Calculated properties

[DD-r2SCAN] diamond cubic Si, Cᵢ–Ge_Si, spin-polarized, total moment 0 μB at charge state 0 and 1 μB at charge state -1: ε(0/1-) − Ev = 0.95 eV, Ec − ε(0/1-) = 0.20 eV
[PBEsol on r2SCAN geometries] cubic W (space group Pm-3n), Mnᵢ (remark: not checked against measurements): E_sol(Mn) vs. bulk Mn = 4.80 eV